First-principles data

1. bulk GaAs (F-43m) in which 3.12% of the gallium sites are occupied by yttrium (impurity density 6.9×10²⁰ cm⁻³), regularly spaced neutral dopants, constrained to the pristine r2SCAN cell, no SO coupling: LAK on r2SCAN geometries (remark: not checked against measurements) centre of the Y d level in the conduction band measured from the top of the valence band 2.41 eV, bottom of the Y d level in the conduction band, measured from the valence band maximum 2.17 eV, high-energy edge of the yttrium d level in the conduction band, measured from the top of the valence band 2.76 eV, occupancy of the Y d level in the conduction band 0.0 %, Y weight (Y d level in CB) 36 %